DFT (PBE) predicts that hexagonal Ga1 Hf1 Pt1 in No. 194 has a calculated band gap Eg of 0.00 eV. r2SCAN+U predicts that triclinic Fe1 O5 Rb2 Y2 in No. 1 has a theoretical density of 4.98 g/cm^3 and an energy relative to competing phases of 63 meV atom⁻¹. AFQMC on cohesion (with the RPA's size correction) predicts that rhombohedral Br6 Na1 Sb1 in No. 146 has an E_coh (AFQMC) of 2.35 eV per atom and a correlation fraction of the cohesive energy (E_coh^corr/E_coh) of 53 %. r2SCAN+U gives Sr3Fe2O5 in Immm a net magnetization of 0.00 μ_B/atom.